[HSE] GaAs, (As(Ga) + Be(Ga)) complex, charge 0, spin 1/2, about Cs symmetry, nucleus: As with 3 Ga at 2.46 to 2.47 Å and 1 As at 2.58 Å, with the most spin (remark: the isotropic part lacks core polarization; in a test radical the isotropic part was over 25% off the all-electron value): ⁷⁵As hyperfine principal component A_1 (ordered by increasing magnitude) = 189 MHz, principal HFCC A(⁷⁵As), intermediate in magnitude = 190 MHz, largest-magnitude principal value of the ⁷⁵As hyperfine tensor = 395 MHz
[HSE] 4H-SiC, (As(Si) + Ti(Si)) complex, 4H polytype, charge 0, spin 1/2, on the hexagonal site of Si and the quasi-cubic site of Si, about Cs symmetry, nucleus: As with 4 C at 1.89 to 1.94 Å, part of the defect, 3.2 Å from the atom with the most spin (remark: the isotropic part lacks core polarization; in a test radical the isotropic part was over 25% off the all-electron value): ⁷⁵As hyperfine principal component A_1 (ordered by increasing magnitude) = 264 MHz, principal HFCC A(⁷⁵As), intermediate in magnitude = 269 MHz, largest-magnitude principal value of the ⁷⁵As hyperfine tensor = 285 MHz